Si-site C near the boundary between SiO2 and polar-face 4H-SiC, 0.8 Å into the 4H-SiC from interface 1, the Si face, (0001), of 4H-SiC against SiO2, at a site bonded to 3 C + 1 O
functional: HSE06
remark: one site in one model; its depth differs with its charge
net spin moment of the cell at charge +1: 1 μ_B
C–C bond length, the shortest bond of the C atom, in charge state +1: 1.327 Å
Q(C) from IAO analysis, charge state +1: -0.39 e
peak single-atom spin from Hirshfeld population analysis, on C, in the +1 charge state: 0.71 μ_B

interstitial hydrogen close to the interface of SiO2 with the (001) face of silicon (model 3), 8.3 Å on the Si side of interface 1, coordinated by 2 Si at charge +1 and by 1 Si at charge -1
functional: HSE06
remark: one site in one model
net spin moment of the cell at charge -1: 0.00 μ_B
shortest interatomic distance from the H atom to a bonded neighbour, Si, charge state -1: 1.69 Å
Q(H) from IAO analysis, charge state -1: -0.24 e